{"formula": "(11-20) Pd9P surface", "sg": "P-62m", "xc": "r2SCAN", "surface formation energy [J/m²]": 1.5}
{"formula": "(001) Y2CuO2I3 surface", "sg": "Pm", "xc": "r2SCAN+rVV10", "surface formation energy [J/m²]": 0.1}
{"formula": "(101) Ba3TiTe5 surface", "sg": "Imm2", "xc": "r2SCAN+rVV10", "surface formation energy [J/m²]": 0.5}
{"formula": "inverse perovskite Ba3PbO", "sg": "Pm-3m", "case": "(110) surface, another cut", "xc": "PBE", "surface formation energy [J/m²]": 0.7}
{"formula": "(001) BaRu2Sb2 surface", "sg": "I4/mmm", "case": "different surface termination", "xc": "r2SCAN", "surface formation energy [J/m²]": 0.7}
{"formula": "(001) Sc2Sb surface", "sg": "P4/nmm", "xc": "PBE", "surface formation energy [J/m²]": 0.8}
{"formula": "(110) PdBi2 surface", "sg": "Fm-3m", "xc": "r2SCAN+rVV10", "surface formation energy [J/m²]": 0.7}
{"formula": "(101) ZrGeSb surface", "sg": "I4/mmm", "xc": "r2SCAN+rVV10", "surface formation energy [J/m²]": 1.3}
{"formula": "(111) caesium silver bismuth chloride double perovskite surface", "sg": "Fm-3m", "xc": "vdW-DF3-opt2", "surface formation energy [J/m²]": 0.2}
{"formula": "(0001) ThTc2 surface", "sg": "P6_3/mmc", "xc": "PBE", "surface formation energy [J/m²]": 1.7}
{"formula": "(101) Nb2Sn5 surface", "sg": "P4/mbm", "xc": "r2SCAN+rVV10", "remark": "perhaps lowered by a distortion", "surface formation energy [J/m²]": 0.7}
{"formula": "(201) brannerite-type zinc metavanadate surface", "xc": "r2SCAN+rVV10", "surface formation energy [J/m²]": 0.7}